First-principles data

adsorbed BCl3 on Mo(110)
functional: RPBE//rev-vdW-DF2
remark: the same calculation in rev-vdW-DF2 missed its lab check on binding energies
harmonic Gibbs free energy of adsorption at 10 Pa and 200 °C: 0.28 eV
harmonic Gibbs free energy of adsorption at 10 Pa and 300 °C: 0.53 eV
harmonic Gibbs free energy of adsorption at 10 Pa and 400 °C: 0.78 eV

Al(CH3CH(CH2)CH3)2(EtCp) adsorbed on Al-terminated RuAl(100)
functional: optB88-vdW//rev-vdW-DF2
remark: the same calculation in rev-vdW-DF2 missed its lab check on binding energies
harmonic Gibbs free energy of adsorption at 10 Pa and 200 °C: -0.60 eV
harmonic Gibbs free energy of adsorption at 10 Pa and 300 °C: -0.27 eV
harmonic Gibbs free energy of adsorption at 10 Pa and 400 °C: 0.05 eV

adsorbed CO on Co(0001)
functional: optB88-vdW//rev-vdW-DF2
remark: the same calculation in rev-vdW-DF2 missed its lab check on binding energies
harmonic Gibbs free energy of adsorption at 10 Pa and 200 °C: -0.58 eV
harmonic Gibbs free energy of adsorption at 10 Pa and 300 °C: -0.35 eV
harmonic Gibbs free energy of adsorption at 10 Pa and 400 °C: -0.13 eV

cyclo-C(CH2CH3)(SiH3)CHCHCHCH adsorbed on the Ni/Si-terminated NiSi(111) surface
functional: r2SCAN+rVV10//rev-vdW-DF2
remark: the same calculation in rev-vdW-DF2 missed its lab check on binding energies; some starts fell apart, so it may be short-lived
harmonic Gibbs free energy of adsorption at 10 Pa and 200 °C: -0.56 eV
harmonic Gibbs free energy of adsorption at 10 Pa and 300 °C: -0.24 eV
harmonic Gibbs free energy of adsorption at 10 Pa and 400 °C: 0.07 eV